Calculated properties

Si₂CGe (I4̄2d), biaxially strained by +2% in the (001) plane | GW (G₀W₀@PBE) | computed smallest direct gap 0.734 eV
In₂Ga₂P₃Sb (P3m1) | LDA (remark: doubtful: it includes the strain energy of another functional's geometry) | energy of formation -0.1 eV per atom
CuO (P4₂/mmc), biaxially strained by -1.5% in the (001) plane | PBE | density of states within about 0.2 eV of the Fermi level 0.574 states/eV per atom | mean Fermi velocity 2.869 10⁵ m/s | energy relative to the unstrained cell 3.362 meV/atom | mean in-plane stress, positive in tension -2.920 GPa
LuScTaNbO₈ (P2) | PBE | mean electron mass 2.70 electron masses
SnWO5 (Pmc21), +1.6% biaxial strain in the (100) plane | PBE | longest distance from W to its first shell of neighbours 1.888 Å | strain normal to the (100) plane 0.008 %
ordered Ga₀.₂₅Al₀.₇₅As (Cm) | r2SCAN | computed smallest direct gap 1.480 eV [experiment: Ga0.25Al0.75As (alloy, F-43m): smallest direct gap 2.42 eV (300 K, Schottky barrier photoresponse)]
LiSr₄Mg (I422) | optB88-vdW (remark: doubtful: it includes the strain energy of another functional's geometry) | energy of formation 0.0 eV per atom
PdNiGe₂ (P2₁/m), uniaxially strained by -2.25% along [010] | LDA | volume 14 Å³ per atom
La2Li3Ag (R-3m) | PBEsol | density of states within about 0.2 eV of the Fermi level 1.146 states/eV per atom
marcasite-type RuAs₂, under uniaxial strain of +1.5% in the [010] direction, other dimensions fixed | PBEsol | lowest optical phonon at the zone centre (negative if imaginary) 128.0 cm⁻¹
TiSeTe (P3̄m1), constrained to the MoSeTe lattice | PBE+D3(BJ) | computed band gap 0.0 eV
Ca₃WO₆ (R3̄) | r2SCAN | lattice constant a 9.389 Å | lattice constant c 11.00 Å | density 4.745 g/cm³ | mean distance to the nearest neighbour 2.046 Å | shortest distance from W to its first shell of neighbours 1.933 Å | longest distance from W to its first shell of neighbours 1.940 Å